Computed values

formula	space group	method	magnetic moment [μ_B/atom]
C14H16N6NiO4S2	P-1, #2	r²SCAN+rVV10	0.05